Simulation summary

r²SCAN gives rhombohedral Ca2Ni17 (R-3m) a formation energy of -0.04 eV per atom.